First-principles data

Compound & Space group & Method & Remark & Hf$_{3}$Co$_{2}$Li$_{3}$–Ti$_{3}$Co$_{2}$Li$_{3}$ mixing energy (P$\bar{6}$2m endmembers as reference) [meV per atom] \\
\hline
orthorhombic ordered Hf$_{0.5}$Ti$_{2.5}$Co$_{2}$Li$_{3}$ & Amm2 & OFR2 & doubtful: it includes the strain energy of another functional's geometry & 7.416 \\